DFT results

rhombohedral Zr2Pt2Zn15 (R-3m, No. 166)
functional: r²SCAN
Vzz at the Pt nucleus: -3.91 ×10²¹ V/m²
η of the EFG at Pt: 0.00